Simulation summary

* CH3C(CH)CH2* + O* → CH3C(CH)CH* + OH* step on the (110) surface of Mo: rev-vdW-DF2 (remark: not checked against measurements) ΔrE for separately adsorbed species 0.67 eV
* the reaction Ir(Cp)* + O* → Ir* + cyclo[CH(O)CHCHCHCH]* on Ir(211): r²SCAN+rVV10//rev-vdW-DF2 (remark: this method puts whole depositions too far uphill) ΔrE for separately adsorbed species 0.87 eV
* the reaction Al(CH3)Br* → AlBr* + CH3* on Al-terminated Al3Ta(110): r²SCAN+rVV10//rev-vdW-DF2 (remark: this method puts whole depositions too far uphill; the surface itself rearranges) ΔrE for separately adsorbed species 0.84 eV
* reaction Mo(N(CH3)2)N* → Mo(N(CH3)2)* + N* on Mo/N-terminated β-Mo2N(001): RPBE//rev-vdW-DF2 (remark: this method puts whole depositions too far uphill) ΔrE for separately adsorbed species 0.64 eV
* reaction CH3C(CH2)C(CH3)CH3* → dmbd* + H* on Ru(10-15), dmbd: 2,3-dimethylbutadiene: RPBE//rev-vdW-DF2 (remark: not checked against measurements) ΔrE for separately adsorbed species -0.58 eV
* bond scission of adsorbed CHCHO that gives CHCO* and H* on copper (111): optB88-vdW//rev-vdW-DF2 (remark: not checked against measurements) ΔrE for separately adsorbed species 0.25 eV
* amorphous Al2O3 surface with an OH density of 7.2 nm⁻², reaction O-H* + MoCl5 → O-MoCl4* + HCl at a full inhibitor layer of methanesulfonic acid (bound by MeSO3H + OH* → CH3SO3* + H2O; 3.6 per nm²), lateral cell area: 1.11 nm²: HSE06-D3(BJ)//r²SCAN+rVV10 (remark: not checked against measurements; a surface atom is drawn up, over an unknown barrier; one patch of a glass that a learned potential made; other bonds change too; the slab has a lower form) reaction energy from the separated reactants to the adsorbed products -0.17 eV, E(separated products) − E(separated reactants) -0.83 eV
* reaction SiFN(CH3)2* → N(CH3)2* + SiF* on Si-terminated IrSi(011) (axes b < a < c): rev-vdW-DF2 (remark: not checked against measurements) ΔrE for separately adsorbed species 0.73 eV
* Si(110), with one H on each top Si atom, etch step F2(g) → F (on a further H) + F (on the site's own Si), with the surface's Si-Si (the named bond) and Si-H parted, which frees HF (the first reaction of F2 near the Si-Si back bond of (*Si)(*SiH)2SiF), 1.25 nm² cell: rev-vdW-DF2//r²SCAN+rVV10 (remark: not checked against measurements) reaction energy from separated reactants to product -5.89 eV
* H/Ge(100)-(2×1) at one H per dimer atom, reaction Ge-H* + PCl3 → Ge-Cl* + PHCl2, lateral cell area: 1.28 nm²: optB88-vdW//r²SCAN+rVV10 (remark: not checked against measurements) reaction energy from the separated reactants to the adsorbed products -0.85 eV, E(separated products) − E(separated reactants) -0.47 eV, reaction energy for desorption of the gaseous product 0.37 eV
* Si0.5Ge0.5(100)-(2×1), with one H on each dimer atom, reaction Ge2H6 → GeH3* + GeH3* (opening one of the surface's Si-Ge bonds), 1.22 nm² cell: HSE06-D3(BJ)//r²SCAN+rVV10 (remark: not checked against measurements; one random arrangement of the alloy) reaction energy from the separated reactants to the adsorbed products 0.95 eV
* a-Si3N4 surface bearing 4.3 NH2 groups and 4.3 NH groups per nm², reaction N-H* + SiH(NMe2)3 → N-SiH(NMe2)2* + HNMe2 (SiH(NMe2)3 = tris(dimethylamino)silane), lateral cell area: 1.16 nm²: r²SCAN+rVV10 (remark: not checked against measurements; its edge-sharing tetrahedra may be unusually reactive; one patch of a glass that a learned potential made; the slab has a lower form) reaction energy from the separated reactants to the adsorbed products -0.86 eV, E(separated products) − E(separated reactants) -0.70 eV, reaction energy for desorption of the gaseous product 0.17 eV
* amorphous SiO2 surface with an OH density of 4.1 nm⁻², reaction O-H* + MoCl5 → O-MoCl4* + HCl at a full inhibitor layer of trimethoxy(phenyl)silane (bound by SiPh(OMe)3 + H* → SiC8H11O2* + CH4O; 2.1 per nm²), lateral cell area: 1.45 nm²: r²SCAN+rVV10 (remark: not checked against measurements; one patch of a glass that a learned potential made; the slab has a lower form) E(separated products) − E(separated reactants) 0.39 eV
* *SiH2Cl2 → *SiH2Cl + *Cl on the Si/Ti-terminated Ti5Si3(0001) facet: optB88-vdW//rev-vdW-DF2 (remark: not checked against measurements; the program warned about an electronic state) ΔrE for separately adsorbed species -1.67 eV
* Si(CH3)2(OH)(a) → Si(CH3)2(a) + OH(a) on the tungsten (110) surface: RPBE//rev-vdW-DF2 (remark: not checked against measurements) ΔrE for separately adsorbed species -0.01 eV
* elementary step CH3C(C)CH* + * → CH3CC* + CH* on Si-terminated Mo3Si(110): optB88-vdW//rev-vdW-DF2 (remark: not checked against measurements) ΔrE for separately adsorbed species 1.07 eV